First-principles data

| formula | space group | lab value | functional | result |
|---|---|---|---|---|
| Cu2MgSrGe2 | P-3m1 | - | PET-OMAD-S (machine-learned potential) | elastic constant C44 36.48 GPa; Poisson's ratio (Hill average) 0.234; longitudinal speed of sound in a polycrystal 4.634 km/s; transverse speed of sound in a polycrystal 2.732 km/s; elastic Debye temperature 340.9 K |
| InCuBe2S4 | I-42m | - | PET-MAD-S 1.6 (machine-learned potential) | elastic constant C44 54.47 GPa; Poisson's ratio (Hill average) 0.292; longitudinal speed of sound in a polycrystal 5.979 km/s; transverse speed of sound in a polycrystal 3.241 km/s; elastic Debye temperature 414.4 K |
| L12 Rh3Zr | - | Debye temperature 436 K (calorimetric) | DFT (PBEsol) | elastic constant C44 163.2 GPa; Poisson's ratio (Hill average) 0.279; longitudinal speed of sound in a polycrystal 6.030 km/s; transverse speed of sound in a polycrystal 3.340 km/s; elastic Debye temperature 450.2 K |
| AlIn2NP2 | P3m1 | - | hybrid DFT (HSE06) | elastic constant C44 34.94 GPa; Poisson's ratio (Hill average) 0.298; Vickers hardness (empirical estimate) 6.367 GPa; longitudinal speed of sound in a polycrystal 5.660 km/s; transverse speed of sound in a polycrystal 3.038 km/s; elastic Debye temperature 371.2 K |
| Ti5S4 | I4/m | - | PET-OMat-S (machine-learned potential) | elastic constant C44 61.03 GPa; Poisson's ratio (Hill average) 0.269; longitudinal speed of sound in a polycrystal 6.436 km/s; transverse speed of sound in a polycrystal 3.620 km/s; elastic Debye temperature 470.4 K |
| AlZnCuSc | F-43m | - | DFT (PBEsol) | elastic constant C44 76.51 GPa; Drude plasma energy (mean over directions) 5.763 eV; resistivity times mean free path, ρλ (mean over directions) 11.93 10⁻¹⁶ Ω m²; Poisson's ratio (Hill average) 0.290; longitudinal speed of sound in a polycrystal 5.643 km/s; transverse speed of sound in a polycrystal 3.070 km/s |
| Ga2MgGeN4 | I-42m | - | PET-OMAD-S (machine-learned potential) | elastic constant C44 130.6 GPa; Poisson's ratio (Hill average) 0.278; longitudinal speed of sound in a polycrystal 7.328 km/s; transverse speed of sound in a polycrystal 4.062 km/s; elastic Debye temperature 595.7 K |
| Ag2TlBiCl6 | R3 | - | DFT (r2SCAN) | elastic constant C44 4.87 GPa; Poisson's ratio (Hill average) 0.424; longitudinal speed of sound in a polycrystal 2.600 km/s; transverse speed of sound in a polycrystal 0.944 km/s; elastic Debye temperature 104.7 K |
| AlRhRuTi | P4mm | - | DFT (r2SCAN) | elastic constant C44 106.0 GPa; Poisson's ratio (Hill average) 0.284; longitudinal speed of sound in a polycrystal 6.679 km/s; transverse speed of sound in a polycrystal 3.670 km/s; elastic Debye temperature 506.1 K |
| Ga3Ni2Pt | P4/mmm | - | PET-OMat-S (machine-learned potential) | elastic constant C44 46.54 GPa; Poisson's ratio (Hill average) 0.418; longitudinal speed of sound in a polycrystal 4.148 km/s; transverse speed of sound in a polycrystal 1.557 km/s; elastic Debye temperature 221.8 K |
| Nb2AsP | R3m | - | MACE-MPA-0 (machine-learned potential) | elastic constant C44 121.5 GPa; Poisson's ratio (Hill average) 0.276; longitudinal speed of sound in a polycrystal 6.149 km/s; transverse speed of sound in a polycrystal 3.423 km/s; elastic Debye temperature 446.5 K |
| Sn3Ti2C5 | R3m | - | PET-OMAD-S (machine-learned potential) | elastic constant C44 65.15 GPa; Poisson's ratio (Hill average) 0.300; longitudinal speed of sound in a polycrystal 6.250 km/s; transverse speed of sound in a polycrystal 3.343 km/s; elastic Debye temperature 455.2 K |
| Hg4CdMgTe6 | P3m1 | - | SevenNet-0 (machine-learned potential) | elastic constant C44 8.18 GPa; Poisson's ratio (Hill average) 0.370; longitudinal speed of sound in a polycrystal 2.687 km/s; transverse speed of sound in a polycrystal 1.219 km/s; elastic Debye temperature 123.4 K |
| GaTlCu2S4 | I-4 | - | MACE-MPA-0 (machine-learned potential) | elastic constant C44 33.31 GPa; Poisson's ratio (Hill average) 0.331; longitudinal speed of sound in a polycrystal 4.216 km/s; transverse speed of sound in a polycrystal 2.118 km/s; elastic Debye temperature 256.6 K |
| BaLaMnO4 | I4mm | - | MACE-MPA-0 (machine-learned potential) | elastic constant C44 53.29 GPa; Poisson's ratio (Hill average) 0.276; longitudinal speed of sound in a polycrystal 4.845 km/s; transverse speed of sound in a polycrystal 2.694 km/s; elastic Debye temperature 361.6 K |
| AlInCdTe4 | I-4 | - | PET-MAD-S 1.6 (machine-learned potential) | elastic constant C44 23.34 GPa; Poisson's ratio (Hill average) 0.263; longitudinal speed of sound in a polycrystal 2.980 km/s; transverse speed of sound in a polycrystal 1.690 km/s; elastic Debye temperature 171.2 K |
| AlNiSb | F-43m | - | DFT (LDA) | elastic constant C44 46.32 GPa; Poisson's ratio (Hill average) 0.333; longitudinal speed of sound in a polycrystal 5.139 km/s; transverse speed of sound in a polycrystal 2.574 km/s; elastic Debye temperature 336.4 K |
| Zr4NiPd | I422 | - | MACE-MPA-0 (machine-learned potential) | elastic constant C44 31.87 GPa; Poisson's ratio (Hill average) 0.390; longitudinal speed of sound in a polycrystal 4.527 km/s; transverse speed of sound in a polycrystal 1.925 km/s; elastic Debye temperature 240.1 K |
| C2Si3Ge5 | R3m | - | DFT (PBEsol) | elastic constant C44 57.72 GPa; Poisson's ratio (Hill average) 0.247; Vickers hardness (empirical estimate) 8.715 GPa; longitudinal speed of sound in a polycrystal 6.193 km/s; transverse speed of sound in a polycrystal 3.589 km/s; elastic Debye temperature 457.0 K |
| Ga8N5P3 | P3m1 | - | PET-OMat-S (machine-learned potential) | elastic constant C44 58.05 GPa; Poisson's ratio (Hill average) 0.257; Vickers hardness (empirical estimate) 9.596 GPa; longitudinal speed of sound in a polycrystal 6.206 km/s; transverse speed of sound in a polycrystal 3.550 km/s; elastic Debye temperature 477.9 K |
| Al2SiTe | I-42d | - | PET-OMat-S (machine-learned potential) | elastic constant C44 35.54 GPa; Poisson's ratio (Hill average) 0.276; longitudinal speed of sound in a polycrystal 5.303 km/s; transverse speed of sound in a polycrystal 2.948 km/s; elastic Debye temperature 326.1 K |
| CuPd2Cd | Fm-3m | - | DFT (PBEsol) | elastic constant C44 80.08 GPa; Poisson's ratio (Hill average) 0.394 |
| Rb2CsTeF | P4/mmm | - | SevenNet-l3i5 (machine-learned potential) | elastic constant C44 3.24 GPa; Poisson's ratio (Hill average) 0.328; longitudinal speed of sound in a polycrystal 2.367 km/s; transverse speed of sound in a polycrystal 1.198 km/s; elastic Debye temperature 120.1 K |
| NbHfWO6 | P312 | - | PET-OMat-S (machine-learned potential) | elastic constant C44 95.96 GPa; Poisson's ratio (Hill average) 0.306; longitudinal speed of sound in a polycrystal 5.992 km/s; transverse speed of sound in a polycrystal 3.166 km/s; elastic Debye temperature 453.4 K |